{"compound": "amorphous Ga-Zn oxide (Ga:Zn = 2:1)", "system": "Ga atom (neighbours O at 1.84, 1.87, 1.89 and 1.89 Å; nearest metal Ga at 3.14 Å; 2.99 Å from the defect) at an O vacancy holding one H (charge 0; as H on metal; the missing O was bonded to 2 Ga and 1 Zn; nearest metals Ga at 1.6 Å, Zn at 1.8 Å, Ga at 3.0 Å, Zn at 3.3 Å and Ga at 3.4 Å)", "method": "r2SCAN", "remark": "not checked against measurements; a learned potential made the glass; this method's Ga and In couplings were 30 to 70% too small in two measured radicals; the isotropic part lacks core polarization; this form is never the stable one in HSE06", "isotropic hyperfine parameter for ⁶⁹Ga [MHz]": 93.0, "smallest-magnitude principal value of the ⁶⁹Ga hyperfine tensor [MHz]": 88.0, "intermediate-magnitude principal value of the ⁶⁹Ga hyperfine tensor [MHz]": 89.0, "gallium-69 principal hyperfine parameter A of largest magnitude [MHz]": 101}